Computed values

tetragonal CrCs2ClBr5 (I4mm, No. 107), (001)-plane biaxial strain: -1.2% | r2SCAN | cell volume per atom: 33 Å3/atom
MnPd4 (P-1), +1% uniaxial strain along [010], other dimensions held | PET-OMat-S (machine-learned potential) | strain energy: 0.967 meV/atom | axial stress under uniaxial loading (tensile positive): 2.040 GPa
NbW4Mo (C2/m) | PBEsol+SOC | D(E) averaged from about 0.2 eV below to about 0.2 eV above E_F: 0.411 states/eV per atom
tetragonal Al5CuPtNi (P4mm, No. 99) | LDA | D(E) averaged from about 0.2 eV below to about 0.2 eV above E_F: 0.346 states/eV per atom
Co3Ni4 (I4/mmm) | r2SCAN-L | net magnetization: 1.1 μB/atom
NpPd2Si2 (I4/mmm) | PBEsol (remark: not the ground state) | net magnetization: 0.7 μB/atom
monoclinic Sn2Se3 (C2/c, No. 15) | optB88-vdW | calculated E_gap: 0.0 eV
cubic AlLiAuSc (F-43m, No. 216) | HSE06 | cell volume per atom: 16 Å3/atom
rhombohedral Rh3Li2NaTe6 (R-3, No. 148) | r2SCAN | cell volume per atom: 23 Å3/atom
trigonal Nb2SiSTe (P3m1, No. 156) | MS2 | D(E) averaged from about 0.2 eV below to about 0.2 eV above E_F: 0.335 states/eV per atom
tetragonal Sn4AgPd3Ca2 (P-4m2, No. 115), at the lattice parameters of Ca2Pd3AgGa4 | optB88-vdW (remark: doubtful: the k-mesh, or the interpolation on it, may be too coarse) | D(E) averaged from about 0.2 eV below to about 0.2 eV above E_F: 0.423 states/eV per atom
trigonal Mg2SrP2O8 (P-3, No. 147) | PBEsol | ε_s: 8